Computed values

At the r2SCAN ΔSCF on r2SCAN+rVV10 geometries level, a surface Hf atom (bonded to 6 O, and to O of the adsorbate; 1.1 Å below the adsorbate-free surface's top heavy atom; one of 2 alike) beside intact adsorbed CO2 on (001)-oriented monoclinic HfO₂ after surface hydroxylation (7.6 × 10¹⁴ OH/cm² in bridging sites) (at a coverage of 0.95/nm²) (remark: its lab check passed, but had no case like this; its calibration, in a metal, may not carry over; a bond of the surface opens; less sure for a transition metal in a compound) shows a core-level Hf 4f7/2 binding energy (from the vacuum level of the adsorbate-free surface, calibrated to one measured line) of 21.61 eV.